Simulation summary

With r2SCAN meta-GGA, we obtain for TaTcSi (space group P$\bar{6}$2m, hexagonal) an abs. cross section per particle volume (small sphere in water, 400–700 nm) of 7.0 μm²/μm³ and an abs. cross section per particle volume (small sphere in water, 700–1350 nm) of 4.6 μm²/μm³.
Calculations on Fe$_{2}$IrZn (space group P4/mmm, tetragonal) with r2SCAN meta-GGA yield an abs. cross section per particle volume (small sphere in water, 400–700 nm) of 14 μm²/μm³ and an abs. cross section per particle volume (small sphere in water, 700–1350 nm) of 3.8 μm²/μm³.